Crystal & System & Method & Remark & ¹³⁹La Fermi contact hyperfine coupling [MHz] & ¹³⁹La dipolar hyperfine term A_dip (A∥ = A_iso + 2A_dip) [MHz] \\
\hline
A-La2O3 & manganese atom occupying a lanthanum lattice site (Mn_La), charge -1, spin 5/2, about C3v symmetry, nucleus: La with 7 O at 2.35 to 2.81 Å, 5.52 Å from the atom with the most spin & DD-PBE0 on HSE06 geometries & hardly checked against measurements for such a metal; the isotropic part lacks core polarization & 0.57 & 0.18 \\